We ran WC on rhombohedral Cs1 O3 Rb1 Sn2 (R-3m, No. 166) and found that its hole mass (harmonic mean over directions) is 0.230 m_e.